Calculated properties

HI(ads) → H(ads) + I(ads) on Ru(0001) at 11.8 nm⁻² O precoverage, A = 1.02 nm² by rev-vdW-DF2 (remark: this method missed its lab check on clean surfaces' barriers; the clean surface's value is doubtful; the saddle is mainly another motion than the bond's breaking) => energy of the transition state less that on the clean surface, both relative to the gas 0.45 eV